Computed values

GaIn7Fe6O21 [P6_3/m] was studied in r2SCAN+U, where its largest atomic magnetic moment equals 3.88 Bohr magnetons, its magnetic polarization J equals 0.00 T and its energy change from FM to the most stable non-FM ordering equals -169 meV per magnetic atom.
Within r²SCAN, CaGeO4 [P2_12_12_1] (remark: the magnetic order is undecided) is found to have a largest atomic magnetic moment of 0.33 Bohr magnetons, a magnetic polarization J of 0.00 T and an energy change from FM to the most stable non-FM ordering of 0.0 meV per magnetic atom.
Within r²SCAN, Nb2V4O9 [P1] is found to have a largest atomic magnetic moment of 1.82 Bohr magnetons, a magnetic polarization J of 0.00 T and an energy change from FM to the most stable non-FM ordering of -225 meV per magnetic atom.
Within r²SCAN, SrMo2O5 [Pmmm] is found to have a largest atomic magnetic moment of 0.71 Bohr magnetons, a magnetic polarization J of 0.00 T, an absolute DOS spin polarization at E_F of 0.00 % and an energy change from FM to the most stable non-FM ordering of -43 meV per magnetic atom.
Within r2SCAN+U, MoMn2MgO6 [Pna2_1] is found to have a largest atomic magnetic moment of 4.11 Bohr magnetons and an energy change from FM to the most stable non-FM ordering of -27 meV per magnetic atom.
Within r²SCAN, AlCuNd2O6 [P2_1/c] (remark: 4f moments left out) is found to have a largest atomic magnetic moment of 1.03 Bohr magnetons, a magnetic polarization J of 0.00 T and an energy change from FM to the most stable non-FM ordering of -5 meV per magnetic atom.
V3O4 [I4_1md] was studied in r2SCAN+U, where its largest atomic magnetic moment equals 1.81 Bohr magnetons, its magnetic polarization J equals 0.00 T and its energy change from FM to the most stable non-FM ordering equals -68.4 meV per magnetic atom.
Au3Mn2Si [P2_1/m] was studied in r²SCAN (remark: the magnetic order is undecided), where its largest atomic magnetic moment equals 4.20 Bohr magnetons, its magnetic polarization J equals 0.15 T, its absolute DOS spin polarization at E_F equals 3 % and its energy change from FM to the most stable non-FM ordering equals -77 meV per magnetic atom.